Calculated properties

formula; space group; system; method; remark; result
gaseous CoH; -; name: cobalt monohydride; B2GP-PLYP-D3(BJ)//ωB97X-D3(BJ); "not checked against measurements; spin-contaminated; an electronic state is unsure; a ground state's spin is unsure"; adiabatic electron affinity (AEA) 0.70 eV
Y-doped polar orthorhombic HfO2 (Pca2₁) with Y on 6.25% of cation sites and charge-compensating vacancies on 1.56% of O sites; -; (111)-oriented film, ε = +1% (biaxial), one Hf30Y2O63 special quasirandom structure, monodomain, x1 along the long cell axis, x3 along P referenced to fluorite; r2SCAN; not checked against measurements; d33,f along the film normal -1.28 pm/V
Mo; -; r2SCAN-relaxed structure; r2SCAN; -; ⟨v_F⟩ 9.56 ×10⁵ m/s
H2S on the 2×1 reconstructed Si(100) surface terminated by one F per dimer atom; -; undissociated, 0.85 molecules/nm²; r2SCAN+rVV10; not checked against measurements; adsorbate binding energy E_b (more negative = stronger binding) -0.33 eV
V_O near the a-HfO2/a-SiO2 interface; -; 2.0 Å into the amorphous HfO2 from interface 1, total charge 0, reaction: among the atoms of the O vacancy + H2, a step that breaks Hf-H, Hf-O, Hf-H, Hf-O, Hf-O and Hf-H and forms Hf-O, Hf-H, Hf-O, Hf-O, Hf-O, Hf-O, Hf-H, Hf-H and O-Si; r2SCAN+rVV10; "one path at one site in one model; may include a change elsewhere in the stack; the start was held apart, and is no minimum; the start differs between HSE06 and r2SCAN; not checked against measurements"; ΔE_IS vs. neutral site + H2(g) 0.08 eV
CO precursor or reactant on an unpassivated monoclinic HfO2(-111) surface; -; undissociated, 0.76 molecules/nm²; rev-vdW-DF2//r2SCAN+rVV10; -; adsorbate binding energy E_b (more negative = stronger binding) -0.54 eV
amorphous indium gallium zinc oxide with an atomic ratio of In:Ga:Zn = 2:2:1; -; In atom (bonded to 6 O at 2.10 to 2.29 Å), undefected host, quenched structure no. 1; LAK on r2SCAN geometries; "such values missed their lab check, which had only other elements; a learned potential made the glass"; C_Q(¹¹⁵In) -220 MHz
bare Cu(111); -; "surface Cu atom (bonded to 9 Cu, and to F of the adsorbate; 0.1 Å above the adsorbate-free surface's top heavy atom; one of 6 alike) beside intact adsorbed IF5, coverage 1.14 per nm²"; r2SCAN ΔSCF on r2SCAN+rVV10 geometries; "its lab check passed, but had no case like this; partly dissociated, with a bond stretched by over 18%"; "Cu 2p3/2 core-level binding energy relative to E_F (calibrated against one experimental peak) 932.40 eV; Cu 2p3/2 binding energy shift relative to the substrate peak -0.40 eV; initial-state term of ΔE_B(Cu 2p3/2) relative to the substrate line -0.49 eV; Cu 2p3/2 final-state shift vs. the substrate line 0.09 eV"
polar orthorhombic (Pca2_1) HfO2, Y on 6.25% of cation sites, Sc on 6.25% of cation sites, compensating O vacancies on 3.12% of O sites; -; cell relaxed to zero stress, single Hf28Y2Sc2O62 SQS, all units switched together via the tetragonal structure; PBEsol; not checked against measurements; "energy barrier to polarisation reversal, ΔE_b 41.5 meV per formula unit; ΔE(reversed − initial), same dopant site occupancy 16.6 meV per formula unit; spontaneous polarisation along c, taken as half the switched charge 45.4 μC/cm2"
reaction 5/2 [Al(N(CH3)2)3]2(g) + TaBr5(g) → Ta(s) + 5 Al(N(CH3)2)2Br(g) + 5 CH3NCH2(g) + 5/2 H2(g); -; -; rev-vdW-DF2; this method missed its lab check, putting depositions too far uphill; "ΔE_rxn (electronic) 10.30 eV; reaction free energy at 200 °C with each gas at 1 bar 1.81 eV; reaction free energy at 300 °C with each gas at 1 bar 0.26 eV; reaction free energy at 400 °C with each gas at 1 bar -1.29 eV"
gaseous isopropoxodimethylindium (InMe2(OiPr)); -; "C atom (bonded to 3 H and C; one of 2 alike), isolated gas-phase molecule"; r2SCAN ΔSCF on r2SCAN+rVV10 geometries; its lab check passed, but lacked some of these elements; "C 1s XPS binding energy on the vacuum scale with single-line experimental calibration 289.88 eV; C 1s chemical shift referenced to the carbon atom bonded to 4 H in the free CH4 molecule -0.96 eV; C 1s binding-energy shift excluding final-state relaxation, relative to C coordinated to 4 H in gaseous CH4 -0.24 eV; C 1s core-level shift minus its initial-state part, relative to C bonded to 4 H in gas-phase CH4 -0.72 eV"
one added water molecule (whole or as two hydroxyls) in amorphous In-Ga oxide (In:Ga = 1:2); -; at a site beside a void where it rests at charge 0 as two hydroxyls, with O bonded to Ga at 1.92 Å, Ga at 2.12 Å, In at 2.48 Å, and O bonded to Ga at 1.98 Å, Ga at 1.98 Å; HSE06; "a learned potential made the glass; not checked against measurements, and a related check on crystals missed; one site in one model"; reaction energy for dissociation of the molecule into two hydroxyls -1.15 eV
polar orthorhombic (Pca21) HfO2 with uncompensated vacancies on 3.12% of the O sites; -; stress-free, Hf32O62 cell, single domain, axis 1 the long one and 3 along the polarization as counted from fluorite; PBEsol; not checked against measurements; "stress-form piezoelectric constant (e33) -1.59 C/m2; stress-form piezoelectric constant (e31) -1.37 C/m2; stress-form piezoelectric constant (e32) -1.37 C/m2; stress-form piezoelectric constant (e15) -0.18 C/m2; stress-form piezoelectric constant (e24) 0.70 C/m2"
gas-phase reaction HfCpCl3 → HfCpCl2 + Cl; -; -; ωB97M-V//PBE0-D3(BJ); not checked against measurements; reaction enthalpy at 298 K 489.5 kJ/mol
β-Si3N4; -; P-on-Si substitution next to a Mg-on-Si substitution, charge -1, C1 symmetry, local vibrational mode: the 3rd highest of 4 found about its light atoms, in a phonon gap; r2SCAN; further local modes may be missing; "mode kinetic energy fraction on N at 1.68 Å from the defect's P 0.26; mode kinetic energy fraction on N at 1.57 Å from the defect's P 0.21; fractional contribution of the defect's phosphorus atom to the kinetic energy of the mode 0.14; fractional contribution of a nearby silicon atom to the kinetic energy of the mode (greater of 2 such contributions) 0.05; mode kinetic energy fraction on N at 1.67 Å from the defect's P 0.03; fraction of the mode's kinetic energy on a nearby Si atom (smaller contribution of 2 such atoms) 0.02"
InN; P63mc; Sn on In's site at the I1 stacking fault on (0001), charge +1; HSE06 on r2SCAN geometries; not checked against measurements; "dopant segregation energy at the site closest to the fault plane, taken from the side of the polar fault with the lower dopant energy, negative values meaning segregation is favored 0.022 eV; dopant segregation energy at the most favorable site near the fault, taken from the side of the polar fault with the lower dopant energy, negative values meaning segregation is favored -0.004 eV"
the gas-phase reaction MoCl3(OiPr)2 → MoCl3(OiPr) + OiPr; -; -; a collision-limit estimate on CCSD(T)//PBE0-D3(BJ); not checked against measurements; "log10 of the upper-bound first-order rate constant (s⁻¹) in the high-pressure limit at 200 °C -10.7; log10 of the upper-bound first-order rate constant (s⁻¹) in the high-pressure limit at 300 °C -5.3; log10 of the upper-bound first-order rate constant (s⁻¹) in the high-pressure limit at 400 °C -1.4"
monoclinic (P21/c) Hf0.5Zr0.5O2 with N on 3.12% of the anion sites and compensating vacancies on 1.56% of the O sites; -; clamped to the polar phase's (001) plane at 0% biaxial strain, in its own lowest orientation, one quasi-random Hf16Zr16O61N2 cell; r2SCAN+rVV10; -; "Born effective charge Z* of Hf (average) 5.13 e; Born effective charge Z* of Zr (average) 5.23 e; Born effective charge Z* of O (average) -2.61 e; Born effective charge Z* of N (average) -3.12 e"
interstitial O2 in a-InGaZnO4 (cooling rate 3 K/ps); -; charge state 0, S = 1 O2 molecule, metal coordination number 0 for both O atoms; r2SCAN; a learned potential made the glass; "distance between the two bonded oxygen atoms 1.208 Å; harmonic frequency of the defect's highest localized mode with the host clamped 1557 cm-1; average net Bader charge on that O -0.06 e"
magnesium- and tantalum-codoped wurtzite AlN, with 25% and 12.5% of cation sites occupied, respectively; -; (0001) epitaxial film, -1% biaxial strain, alloy modeled by one Al30Mg12Ta6N48 SQS; HSE06 on r2SCAN+rVV10 geometries; this method missed its lab check; calculated bandgap energy (counting any defect levels) 2.70 eV
gaseous TiCl4; -; name: titanium tetrachloride; ωB97M-V//ωB97X-D3(BJ); not checked against measurements; "adiabatic ionization energy 11.32 eV; E(neutral) − E(anion) with both at the neutral equilibrium geometry 2.50 eV"
SiO2 (amorphous, 4.1 surface OH per nm²); -; "surface O atom (bonded to Si, and to B of the adsorbate; 2.3 Å below the adsorbate-free surface's top heavy atom) beside reacted BF3 (split into BF2 (on O) and F (on Si)), 0.69 nm⁻² coverage"; r2SCAN+rVV10; "one small patch, and a learned potential made the glass; the surface is metastable, as it has a lower form; other products may be lower"; "O–Si bond length 1.63 Å; substrate–adsorbate bond distance d(O–B) 1.35 Å"
GaSb; F-43m; N on Sb's site at the intrinsic stacking fault on (111), charge 0; r2SCAN; -; "Bader charge on N at the site closest to the fault plane -1.48 e; nearest-neighbour distance of N at the site closest to the fault plane 2.086 Å; Bader charge on N in the bulk-like region far from the fault -1.47 e; N nearest-neighbour distance far from the fault plane 2.085 Å; V_rel (far from the fault) -46.9 Å³"
reaction Ti(C6H6)2(g) + 3 Al(C2H5)3(g) → Al3Ti(s) + 2 C6H6(g) + 9 C2H4(g) + 9/2 H2(g); -; -; rev-vdW-DF2; this method missed its lab check, putting depositions too far uphill; "ΔE_rxn (electronic) 6.48 eV; reaction free energy at 200 °C with each gas at 1 bar -1.73 eV; reaction free energy at 300 °C with each gas at 1 bar -3.18 eV; reaction free energy at 400 °C with each gas at 1 bar -4.61 eV"